Simulation summary

Crystal	Symmetry	System	Functional	Remark	Surface energy [J/m2]
(10-11)-oriented Ta3GaAg3KO12 surface	R-3, rhombohedral	-	r2SCAN	-	1.03
(132)-oriented Ga18GdB5N24 surface	P1, triclinic	-	r2SCAN	may be polar	1.55
Sr4Ir2O9	P321	(10-12) surface	r2SCAN	-	0.92
Ba3GeI2	C2/m	(131) surface	r2SCAN	-	0.29
Ca2Sb2O7	Fd-3m	(211) surface	r2SCAN	may be polar	1.78
(101)-oriented Ni5Ge3 surface	C2/c, monoclinic	no spin	r2SCAN	-	1.46
Ta3C2	P-3m1	(01-17) surface	r2SCAN	-	2.32
(001)-oriented NbNaS6 surface	Cc, monoclinic	-	r2SCAN+rVV10	may be polar	0.56
(010)-oriented orthorhombic calcium hafnium oxide surface	Pnma, orthorhombic	-	r2SCAN	-	1.38
(001)-oriented GaIr5Sc4 surface	P4/mmm, tetragonal	-	r2SCAN	-	2.03
Be4PoTe3	Pmn21	(010) surface	r2SCAN+rVV10	-	0.49
(321)-oriented InTlCl2 surface	Fm-3m, cubic	-	r2SCAN+rVV10	-	0.28
Y3IrPd3	R-3	(3-2-12) surface	r2SCAN	-	1.37
nickel monophosphide (NiP)	P63/mmc, hexagonal	(10-11) face, no spin	r2SCAN	-	1.15
(110)-oriented Sc2CuCsSe4 surface	Cmcm, orthorhombic	-	r2SCAN+rVV10	-	0.50
HfRuTe	F-43m	(111) surface	r2SCAN+rVV10	may be polar	1.84
(011)-oriented OsLaO3 surface	Pnma, orthorhombic	-	r2SCAN	-	1.16
(131)-oriented Ta2HfC3 surface	C2/m, monoclinic	-	r2SCAN	-	1.80
(100)-oriented Be2OsNb surface	Fm-3m, cubic	-	r2SCAN	perhaps lowered by a distortion	2.28
(100)-oriented Sr2NaSi2PN6 surface	P21/c, monoclinic	-	r2SCAN	-	0.31
Ti3NbGaGe7	C2	(10-2) surface	r2SCAN	-	1.51
(111)-oriented tetragonal lead(II) titanate surface	P4mm, tetragonal	-	r2SCAN	-	0.92
Hf3ZrO6	Cmm2	(011) surface	r2SCAN	-	1.90
(001)-oriented ZrSrBaO4 surface	P-421m, tetragonal	-	r2SCAN	-	0.58